Simulation summary

We ran r2SCAN+rVV10 on N/H anion-site codoped P21/c monoclinic HfO$_{2}$ at 3.12% and 3.12% of anion sites respectively (supercell of Hf$_{32}$O$_{60}$N$_{2}$H$_{2}$, σ$_{ij}$ = 0 for all components) (remark: not checked against measurements) and found that its total energy relative to the ferroelectric orthorhombic phase (Pca21) is -61.3 meV per formula unit. We ran HSE06 on r2SCAN+rVV10 geometries on tetragonal (P42/nmc) Hf0.5Zr0.5O2 with Tm on 18.8% of the cation sites and compensating vacancies on 4.69% of the O sites (stress-free, one quasi-random Hf13Zr13Tm6O61 cell) (remark: the same calculation in r2SCAN+rVV10 missed its lab check; the polar phase is strongly distorted; nearer to cubic than to tetragonal) and found that its total energy relative to the ferroelectric orthorhombic phase (Pca21) is -43.9 meV per formula unit. We ran PBEsol on Mg/W co-doped orthorhombic Pbcn HfO$_{2}$ with 6.25% Mg and 6.25% W on the cation sites (relaxed lattice parameters and positions (zero stress), one Hf$_{28}$Mg$_{2}$W$_{2}$O$_{64}$ SQS, no configurational averaging) (remark: not checked against measurements) and found that its total energy relative to the ferroelectric orthorhombic phase (Pca21) is 35.2 meV per formula unit. When monoclinic (P21/c) Hf$_{0.5}$Zr$_{0.5}$O$_{2}$ with La on 3.12% and Gd on 3.12% of cation sites and compensating vacancies on 1.56% of O sites (relaxed lattice parameters and positions (zero stress), one Hf$_{15}$Zr$_{15}$LaGdO$_{63}$ SQS, no configurational averaging) is calculated with PBEsol (remark: not checked against measurements), the total energy relative to the ferroelectric orthorhombic phase (Pca21) is -35.8 meV per formula unit. When antipolar orthorhombic (Pbca) Hf0.5Zr0.5O2 with Al on 6.25% of the cation sites and Cl on 3.12% of the anion sites (stress-free, one quasi-random Hf15Zr15Al2O62Cl2 cell) is calculated with r2SCAN+rVV10 (remark: not checked against measurements), the total energy relative to the ferroelectric orthorhombic phase (Pca21) is 4.6 meV per formula unit.